Computed values

Pt5SnSb in No. 123
functional: r2SCAN meta-GGA
stiffness coefficient c11: 244 GPa
stiffness coefficient c12: 177 GPa
stiffness coefficient c13: 165 GPa
stiffness coefficient c33: 255 GPa
stiffness coefficient c44: 34.0 GPa
stiffness coefficient c66: 94.1 GPa